| crystal | space group | functional | formation enthalpy [eV per atom] |
|---|---|---|---|
| Cu8Sn3VSe4S8 | No. 8 | r2SCAN | -0.5 |